Simulation summary

cubic antiperovskite Sr₃NSb (at 1 gigapascals) was studied in DFT-PBEsol, where its V/N equals 26.5 Å³ per atom.